α-cristobalite SiO2(101) slab bearing 4.9 single silanols (≡Si-OH) per square nanometer of surface, band of the antisymmetric deformation of CH3 bonded to O (6 modes per cell) at the reacting site before the step O-Hf(OMe)3* → O-HfH(OMe)2* + H2C=O (earlier: Hf(OMe)4 monomer binds at O-H and loses OMe as MeOH), in-plane cell area of 1.6 nm² / r2SCAN+rVV10 (remark: such values missed their lab check in r2SCAN+rVV10) / harmonic freq. (intensity-weighted avg.) 1487 cm-1 / harmonic wavenumber ν̃ of the deuterated analogue (D instead of H) 1072 cm-1